Calculations on a 2D slab of GaSe (-1% uniaxial strain along the shortest lattice vector) with r²SCAN yield an electron affinity χ of 3.50 eV.